Within MACE-MPA-0 (machine-learned potential), rhombohedral Ru2PtAl4 (space group R-3m) is found to have a lowest optical phonon at the zone centre (negative if imaginary) of 121.5 cm⁻¹.

Within EAM (force field), orthorhombic Fe5Pt4Ni (space group Pmmm) is found to have a bulk modulus of 189 GPa.

A two-dimensional crystal of Re2S2SeTe was studied in HSEsol (remark: doubtful: this k-mesh is coarse for a metal), where its work function equals 4.9 eV.

monoclinic C8H12 (space group C2/c) was studied in HISS, where its theoretical band gap equals 7.8 eV.

MgZrCoIn (space group F-43m) was studied in DFT (PBEsol), where its hole mass (harmonic mean over directions) equals 1.101 m_e, its shear modulus (Hill average) equals 50.34 GPa, its Young's modulus (Hill average) equals 131.8 GPa, its elastic constant C11 equals 156.2 GPa and its elastic constant C12 equals 94.80 GPa.

Within DFT (PBEsol), tetragonal MgPb2ZnSe4 (space group I-4) is found to have a density of 5.575 g/cm³, a mean distance to the nearest neighbour of 2.592 Å, a lattice constant a of 6.465 Å, a lattice constant c of 11.69 Å and a mean distance from the Se site to its 4 nearest neighbours of 2.729 Å.

Within HSE06 hybrid DFT, rhombohedral KAg2PCl6 (space group R3) is found to have a theoretical smallest direct gap of 4.044 eV.

Within DFT (PBEsol), rhombohedral ThBi (space group R-3m) is found to have a density of 12.24 g/cm³, a mean distance to the nearest neighbour of 3.358 Å, a lattice constant a of 3.627 Å, a lattice constant c of 15.75 Å and a shortest distance from Bi to another atom of 3.358 Å.

Within B3LYP, monoclinic SrGe2I6 (space group C2/m) (+1% biaxial strain in the (001) plane) is found to have a theoretical smallest direct gap of 3.501 eV.

tetragonal Ir4Zn3Si (space group I4/mmm) was studied in DFT (PBEsol), where its density of states within about 0.2 eV of the Fermi level equals 0.243 states/eV per atom, its shear modulus (Hill average) equals 108.3 GPa, its Young's modulus (Hill average) equals 284.5 GPa, its elastic constant C11 equals 414.6 GPa, its elastic constant C12 equals 166.8 GPa and its elastic constant C13 equals 190.7 GPa.

tetragonal CoAl2 (space group I4/mmm) was studied in PET-OMat-S (machine-learned potential), where its elastic constant C11 equals 139.1 GPa, its elastic constant C12 equals 151.1 GPa, its elastic constant C13 equals 113.1 GPa, its elastic constant C33 equals 172.0 GPa and its elastic constant C44 equals 125.0 GPa.

hexagonal TaP (space group P-6m2) was studied in DFT (PBEsol), where its formation energy equals -1.0 eV per atom.